At the DFT (r2SCAN) level, Ti5WMn6 (space group Cmmm, #65) shows an electronic DOS at the Fermi energy of 0.73 per eV per atom.
At the DFT (r2SCAN) level, MgPtF6 (space group R-3, #148) shows an elastic shear modulus of 30.1 GPa, a tensile modulus of 70.9 GPa, a Poisson coefficient of 0.18, a ρ_calc of 5.65 g/cm^3, a bulk modulus B of 33.1 GPa and an AU of 3.2.
According to r2SCAN+U, VO2 (space group Cc, #9) has a DOS effective mass md* of the conduction band of 4.4 m_e, an effective DOS Nc (T = 300 K) of 2.3e+20 cm^-3, an energy offset of the next same-spin conduction band of 0.15 eV, an energy separation to the opposite-spin conduction band minimum of 0.87 eV, a hole eff. mass of 4.9 m_e and a density of states effective mass of holes of 3.6 m_e.
According to DFT (r2SCAN), La2CoZnC (space group P4/mmm) has a Vzz(C) of -2.97 ×10²¹ V/m² and an asymmetry parameter of the electric field gradient at C of 0.01.
At the hybrid DFT (HSE06) level, Sr2FeH6 (space group Fm-3m, #225) shows a theoretical Eg^dir of 3.78 eV and a theoretical Eg (with SOC) of 3.70 eV.
According to hybrid DFT (HSE06), CaMnGeO4 (space group Pnma, #62) has a theoretical Eg^dir of 3.46 eV.
At the r2SCAN+rVV10 shifted to the HSE06 gap level, Ba2MnS3 (space group Pnma, #62) shows a long-wavelength refractive index of 2.23, an electronic part of the relative permittivity (εel) of 4.99, a real part of the complex refractive index at 589 nm of 2.34, a birefringence in the long-wavelength limit of 0.039, a birefringence at 589 nm of 0.054 and a reciprocal dispersive power of 14.
According to hybrid DFT (HSE06), LiCrV2O7 (space group C2, #5) has a theoretical Eg^dir of 3.18 eV.